First-principles data

r2SCAN ΔSCF on r2SCAN+rVV10 geometries predicts that a C atom (bonded to H and 2 C, and to La of the surface) of intact adsorbed acetylacetone (enol) on clean (0001) surface of hexagonal La2O3 (0.83 nm⁻² coverage) (remark: not checked against measurements; at best metastable, as a reacted form is lower; a little less sure, as it converged slowly) has a C 1s XPS chemical shift vs. C bonded to H and 2 C in the free acetylacetone (Hacac) molecule of -1.92 eV and a final-state (screening) part of the C 1s shift (relative to C bonded to H and 2 C in gaseous Hacac) of -1.43 eV. DD-RSH-CAM gives potassium at an interstitial site (K_i) in monoclinic Al7BN8 (Cm) (alloy with an ordered atomic arrangement) a dNN(K–N) at q = +1 of 2.29 Å. r2SCAN+rVV10 gives a gain peak (mostly the antisymmetric deformation of CH3 bonded to Si) in the infrared difference spectrum (after less before, reacting groups only, field normal to the surface, 20 cm-1 line width) of the step N-H* + SiMe3(NMe2) → N-SiMe3* + HNMe2 on amorphous Si3N4 surface terminated with 4.3 NH2 and 4.3 NH groups per nm² (1.2 nm² surface cell) (remark: such values missed their lab check in r2SCAN+rVV10; one small patch, and a learned potential made the glass; the product may have lower forms) a harmonic vibrational wavenumber ν̃ of 1454 1/cm. DD-PBE0 on HSE06 geometries predicts that a phosphorus–phosphorus defect pair (PSi–PSi) in hafnon (hafnium(IV) silicate) (charge -1, spin 1/2, about C1 symmetry, nucleus: P with 3 O at 1.55 to 1.58 Å and 1 P at 2.23 Å, part of the defect, 2.23 Å from the atom with the most spin) (remark: this charge is never the stable one; the isotropic part lacks core polarization) has an A_iso(³¹P) of 592 MHz and a dipolar ³¹P hyperfine coupling T (A∥ = A_iso + 2T) of 27.7 MHz. r2SCAN predicts that an In atom (with a share of the trapped electrons; neighbours O at 2.03, 2.26, 2.27 and 2.37 Å; nearest metal Zn at 2.72 Å; 5.41 Å from the defect) at interstitial H (charge -1; as a hydroxyl; nearest metals Zn at 2.4 Å, Zn at 2.4 Å, Zn at 2.6 Å, Zn at 2.8 Å and In at 2.9 Å) in amorphous ternary oxide containing indium and zinc in a mole ratio of 1 to 5 (remark: such values missed their lab check, which had only other elements; a learned potential made the glass; it may ionize in a larger cell; metals trap two of the electrons, and in HSE06 such forms are almost never as stable as charge +1) has a ¹¹⁵In C_Q of -346 MHz and an EFG tensor asymmetry of 0.32. rev-vdW-DF2//r2SCAN+rVV10 gives the reaction In-O-H* + Sn(NMe2)4 → In-O-Sn(NMe2)3* + HNMe2 (next cycle's ligand exchange; following O-H* + InMe3 → O-InMe2* + CH4 and then O-InMe2* + H2O → O-InMe(OH)* + CH4 and then O-InMe(OH)* + H2O → O-In(OH)2* + CH4; the grafted In is bonded to one O and one OH of the surface) on α-cristobalite SiO2(101) with a single-silanol surface concentration of 4.9 × 10¹⁴ cm⁻² (cell area 1.63 nm²) (remark: not checked against measurements; the starting surface has a lower form) a pre-reaction adsorption energy (negative = energetically favorable) of -2.02 eV, a reaction energy with reactants and products at infinite separation of -1.42 eV, a ΔE_rxn (separated reactants → separated products, best site found) of -1.49 eV, an energy of the adsorbed products relative to the separated reactants, prior to desorption of -2.06 eV and an energy change on desorption of the product molecule (adsorbed → gas) of 0.64 eV. HSE06 on r2SCAN geometries gives an O atom (bonded to 2 In, 1 Ga and 1 Zn; 3.68 Å from the defect) at interstitial H (charge +1; as a hydroxyl; nearest metals Zn at 2.3 Å, Zn at 2.5 Å, Zn at 2.8 Å, Ga at 3.1 Å and Zn at 3.1 Å) in amorphous In-Ga-Zn-O (In:Ga:Zn = 3:1:2) (remark: such values missed their lab check; a learned potential made the glass) a ¹⁷O NMR quadrupolar coupling parameter C_Q of -2.94 MHz. LAK on r2SCAN geometries predicts that an O atom (bonded to 1 In and 2 Ga at 1.86 to 2.05 Å) in amorphous In-Ga oxide (In:Ga = 1:1) (defect-free, quenched sample 5) (remark: such values missed their lab check; a learned potential made the glass) has a ¹⁷O NMR quadrupolar coupling parameter C_Q of 3.84 MHz. G0W0@ωB97X-D3(BJ)//ωB97X-D3(BJ) predicts that gaseous Ti(C5Me5)(OMe)2 (name: dimethoxo(pentamethylcyclopentadienyl)titanium) (remark: not checked against measurements) has an EB of occupied level 1 (numbered from the HOMO, degenerate levels grouped) of 6.3 eV, an EB of occupied level 2 (numbered from the HOMO, degenerate levels grouped) of 7.9 eV, an EB of occupied level 3 (numbered from the HOMO, degenerate levels grouped) of 8.1 eV, an EB of occupied level 4 (numbered from the HOMO, degenerate levels grouped) of 9.6 eV, an EB of occupied level 5 (numbered from the HOMO, degenerate levels grouped) of 10.0 eV and an EB of occupied level 6 (numbered from the HOMO, degenerate levels grouped) of 10.4 eV. HSE06 gives a germanium vacancy (V_Ge) near the interface of SiO2 with (001)-oriented Si0.5Ge0.5 biaxially strained to match silicon (6.4 Å from interface 1 on the Si0.5Ge0.5 side, at a site with 2 Ge and 2 Si nearest neighbours) (remark: one site in one model) a total spin magnetic moment (q = -1) of 1 μB, a shortest distance between neighbouring atoms across the vacancy, Si-Ge, charge state -1 of 2.95 Å and a maximum on-site spin moment from Hirshfeld partitioning, on Si, charge state -1 of 0.22 μB. r2SCAN + Landauer transport predicts that Zn on the Cu site at the (112)[1-10] symmetric tilt grain boundary of θ-CuAl2 (solute coverage 1.21 atoms/nm²) (remark: this method missed its lab check on pure metals' clean boundaries; may include another fault beside the boundary; a lower structure may exist; may not be converged) has a ΔRA relative to the clean boundary of 0.002 fΩ m², a specific resistance (resistance × area) of 0.590 fΩ m², a mean electron reflection probability of 37.0 % and a ballistic Landauer conductance per unit area of 0.6268 ×10¹⁵ S/m². r2SCAN gives a silicon dangling bond with C_2O back-bonds near the interface of a SiO2 layer on 3C-SiC(001) (0.8 Å into the 3C-SiC from interface 1, total charge 0, reaction: Si• + H2 → Si-H + H) (remark: one path at one site in one model; the reactants have a lower arrangement; the same calculation in HSE06 missed its lab check) an initial-state energy, EIS, with the lone neutral dangling bond and H2 in the gas phase as the energy zero of 0.79 eV. HSE06-D3(BJ)//r2SCAN+rVV10 predicts that the ligand transfer Cl* + Sn(acac)2 → acac* + SnCl(acac), which hands acac to a top Ni atom (originally bonded to 5 Cl) on NiCl2(10-14) slab (1.44 nm² supercell) (remark: not checked against measurements) has a ΔE (separated reactants → separated products) of -0.29 eV. HSE06+D3(BJ)//r2SCAN+rVV10 gives a 2-atom Co cluster on Ge(100)-(2×1), with one H on each dimer atom (lowest form found, including any reaction with the surface) (remark: the same calculation in r2SCAN+rVV10 missed its lab check; an atom lies within the surface; includes the cost of raising sunken adatoms to the surface; it reacts with the surface, and a lower structure may well be missing) a −E_form per atom of the adsorbed cluster, relative to isolated adatoms (positive = stable) of 0.55 eV. optB88-vdW//rev-vdW-DF2 predicts that HCOOH* dissociation to HCO* + OH* on Ru(10-15) with 1.2 chd/nm² preadsorbed (1.69 nm² cell, chd: 1,3-cyclohexadiene) (remark: the same calculation in rev-vdW-DF2 missed its lab check on clean surfaces' barriers; any barrier to entering the layer is left out) has an ETS relative to the gas-phase reactant of -0.75 eV. DD-PBE0 on HSE06 geometries predicts that a titanium–zirconium defect pair (TiHf–ZrHf) in m-hafnium(IV) oxide (charge +1, spin 1/2, about C1 symmetry, nucleus: Zr with 7 O at 2.03 to 2.24 Å, part of the defect, 2.24 Å from the atom with the most spin) (remark: hardly checked against measurements for such a metal; the isotropic part is numerically unsure by about 3 MHz; the isotropic part lacks core polarization) has an a_iso(⁹¹Zr) of 7.94 MHz. r2SCAN predicts that C on O's site next to La on Hf's site in HfZrO4 (Pc) (polar orthorhombic phase, Hf and Zr in alternate (001) planes, charge +1, on the O site with 2 Hf at 2.12 to 2.24 Å and 2 Zr at 2.15 to 2.26 Å) (remark: such values missed their lab check) has an O 1s initial-state CLS (binding-energy scale, perfect-crystal reference) of one atom at a distance of 3.2 Å from the defect centre of -0.21 eV, an initial-state O 1s core-level binding-energy shift relative to the perfect crystal (single atom 3.3 Å from the defect center, lower value of the 2 inequivalent sites at that distance) of -0.20 eV, an initial-state O 1s core-level binding energy shift relative to the pristine crystal for an atom 3.3 Å from the defect center (higher value of 2 inequivalent site types at that distance) of 0.17 eV, an O 1s initial-state CLS (binding-energy scale, perfect-crystal reference) of one atom at a distance of 3.8 Å from the defect centre of -0.12 eV, an O 1s initial-state CLS (binding-energy scale, perfect-crystal reference) of one atom at a distance of 4.3 Å from the defect centre of 0.24 eV and an O 1s initial-state CLS (binding-energy scale, perfect-crystal reference) of one atom at a distance of 4.4 Å from the defect centre of 0.34 eV. PBEsol ΔSCF on r2SCAN+rVV10 geometries predicts that an N atom (bonded to 2 C and Sn, and to Cu of the surface; one of 2 alike) of intact adsorbed Sn(NMe2)4 on clean Cu(111) surface (0.67 nm⁻² coverage) (remark: its lab check passed, but had no case like this; partly dissociated, with a bond stretched by over 18%; at best metastable, as a reacted form is lower) has a N 1s core-level binding energy relative to EF (calibrated against one experimental peak) of 397.40 eV. rev-vdW-DF2 gives the reaction Rh(C2H4)2(acac)* → Rh(C2H4)(acac)* + C2H4* on Rh(211) precovered with 4.5 Si per nm² (1.78 nm² cell, acac: acetylacetonate) a Rh-C bond length in the transition state (breaking bond) of 2.62 Å, a ν_imag of the transition state (magnitude, slab frozen) of 194 1/cm, a net Bader charge of the adsorbate at the transition state of -2.10 e and a ΔZPE‡ (forward) of -0.07 eV. r2SCAN gives defect complex of W_Ga and H near the interface of amorphous Al2O3 on amorphous InGa3Zn2O8 (a-InGa3Zn2O8 side of interface 1, d = 0.6 Å) (remark: one site in one model; includes a wider rearrangement of the stack; an unsure charge correction; the passivant doesn't stay bonded at the defect; its depth differs with its charge; not checked against measurements) a dissociation energy for release of a free H atom, defect charge q = +3 in both initial and final states of 0.22 eV, a H binding energy with EF at the valence band edge of a-InGa3Zn2O8 (free-atom reference, positive = bound) of 4.69 eV, an E_bind of H (isolated-atom reference, positive = stable against loss of the atom), EF at mid-gap of amorphous InGa3Zn2O8 of 3.83 eV and a H binding energy with EF at the conduction band edge of a-InGa3Zn2O8 (free-atom reference, positive = bound) of 2.98 eV. HSE06 ΔSCF on r2SCAN+rVV10 geometries gives a Si atom (bonded to 2 H and 2 N, and to O of the surface) of intact adsorbed SiH2(NHtBu)2 on amorphous InGaZnO4 bearing 6.9 OH groups per square nanometer (0.43 nm⁻² coverage) (remark: its lab check passed, but had no case like this; one small patch, and a learned potential made the glass; the surface is metastable, as it has a lower form; a bond of the surface opens) a binding energy Eb of the silicon 2p3/2 level with respect to the vacuum level of the surface without adsorbates (calibrated to one measured line) of 105.55 eV. r2SCAN predicts that a carbon–phosphorus defect pair (CP–PIn) in ZB indium monophosphide (charge -1, C3v symmetry, local vibrational mode: the 5th highest of 6, in a phonon gap) has a fraction of the mode's kinetic energy localized on the defect's P atom of 0.31, a highest proportion of the mode's vibrational kinetic energy localised on any one of the 3 P neighbours 2.69 Å from the P of the defect of 0.10, a fraction of the mode's kinetic energy localized on the defect's C atom of 0.09, a fraction of the mode's kinetic energy on one P atom 2.69 Å from the defect P (2nd largest among 3 such atoms) of 0.09, a fraction of the mode's kinetic energy on one P atom 2.69 Å from the defect P (3rd largest among 3 such atoms) of 0.09 and a fraction of the mode's kinetic energy on an In atom 2.34 Å from the defect's C (largest fraction among 3 such atoms) of 0.04. ωB97M-V/SMD//B3LYP-D4 with no outer waters gives the aqueous complexation reaction [Ge(OH)6]²⁻ + C4H6O5 = [Ge(C4H3O5)(OH)3]²⁻ + 3 H2O (ligand, in any protonation state: L-malate) (remark: not checked against measurements, and ωB97M-V/SMD's mean absolute error on binding constants is 9.3 log units) a log10(Keq) at T = 25 °C of 25.1 and a standard Gibbs energy of reaction (ΔrG°) at 25 °C of -143.2 kJ mol⁻¹. HISS gives a missing copper atom (VCu) in cuprite red copper oxide (total magnetic moment 1 μB for q = 0 and 0 μB for q = -1, metastable configuration at q = 0) (remark: from an extrapolated curve; such barriers missed their lab check, and real ones can be far lower) a classical barrier to hole trapping by the defect in charge state -1, from configuration-coordinate curves of 0.51 eV.